- CBr4 (Fdd2): GLLB-SC me* 1.47 m₀